{"compound": "TaZn8", "space_group": "I4/mmm", "method": "HSE06", "remark": "doubtful: it includes the strain energy of another functional's geometry", "formation energy per atom [eV/atom]": 0.06}
{"compound": "Sc6BiSb2Se3", "space_group": "C2/m", "method": "PBEsol", "formation energy per atom [eV/atom]": -1.28}
{"compound": "tetragonal W₄Ta₃", "space_group": "#139", "method": "r2SCAN+SOC", "remark": "doubtful: it includes the strain energy of another functional's geometry", "formation energy per atom [eV/atom]": -0.09}
{"compound": "Ti2SnN", "space_group": "P63/mmc", "method": "PBEsol", "formation energy per atom [eV/atom]": -1.23}
{"compound": "monoclinic Cu₆Zn₂Au₃", "space_group": "#12", "method": "PET-OMat-S (machine-learned potential)", "formation energy per atom [eV/atom]": -0.10}
{"compound": "triclinic Zn₆SiGe₂O₁₂", "space_group": "#1", "method": "MACE-MPA-0 (machine-learned potential)", "formation energy per atom [eV/atom]": -1.88}
{"compound": "monoclinic MoMgF₆", "space_group": "#12", "system": "freestanding sheet, 1 layer", "method": "r2SCAN+D3(BJ)-ATM", "formation energy per atom [eV/atom]": -3.02}
{"compound": "rhombohedral Ga₄Ni₃Sr₃", "space_group": "#160", "method": "r2SCAN+rVV10", "remark": "doubtful: it includes the strain energy of another functional's geometry", "formation energy per atom [eV/atom]": -0.46}
{"compound": "monoclinic KRbSe₅", "space_group": "#8", "method": "PET-OMat-S (machine-learned potential)", "formation energy per atom [eV/atom]": -0.60}
{"compound": "monoclinic PtPdFe₂Te₈", "space_group": "#12", "method": "TM", "remark": "doubtful: it includes the strain energy of another functional's geometry", "formation energy per atom [eV/atom]": -0.23}
{"compound": "monoclinic CdCu₂GeS₃Se", "space_group": "#8", "method": "PET-OMAD-S (machine-learned potential)", "formation energy per atom [eV/atom]": -0.41}
{"compound": "monoclinic Sc₈Se₆Te₃S₃", "space_group": "#10", "method": "r2SCAN+D3(BJ)", "formation energy per atom [eV/atom]": -1.83}
{"compound": "Sc2Pd3Au4", "space_group": "C2/m", "method": "r2SCAN+rVV10+SOC", "remark": "doubtful: it includes the strain energy of another functional's geometry", "formation energy per atom [eV/atom]": -0.72}
{"compound": "monoclinic Sr₆Te₂SeI₆", "space_group": "#12", "method": "MACE-MPA-0+D3(BJ) (machine-learned potential)", "formation energy per atom [eV/atom]": -1.97}
{"compound": "orthorhombic B₅N₄P", "space_group": "#44", "method": "PBEsol", "formation energy per atom [eV/atom]": -0.86}
{"compound": "tetragonal Al₂CuNiIr₂Zr₂", "space_group": "#115", "method": "LDA", "remark": "doubtful: it includes the strain energy of another functional's geometry", "formation energy per atom [eV/atom]": -0.68}
{"compound": "tetragonal In₄AuNi", "space_group": "#123", "method": "PBEsol", "formation energy per atom [eV/atom]": -0.20}
{"compound": "MoZn3", "space_group": "P63/mmc", "method": "MACE-MPA-0 (machine-learned potential)", "formation energy per atom [eV/atom]": 0.04}
{"compound": "rhombohedral Al₄Co₃", "space_group": "#166", "method": "PBEsol", "formation energy per atom [eV/atom]": -0.50}
{"compound": "tetragonal CoCeGeH", "space_group": "#129", "method": "PET-OMat-S (machine-learned potential)", "formation energy per atom [eV/atom]": -0.63}
{"compound": "Y8C3N", "space_group": "R-3m", "method": "PET-MAD-S 1.6 (machine-learned potential)", "formation energy per atom [eV/atom]": -0.68}
{"compound": "tetragonal HgZn₃V₁₂N₂", "space_group": "#107", "method": "PBEsol", "formation energy per atom [eV/atom]": -0.35}
{"compound": "monoclinic Zn₂CdCa₃N₂As₂", "space_group": "#6", "method": "r2SCAN", "formation energy per atom [eV/atom]": -0.78}
{"compound": "tetragonal GaZnZr₄", "space_group": "#124", "method": "PET-MAD-S 1.6 (machine-learned potential)", "formation energy per atom [eV/atom]": -0.40}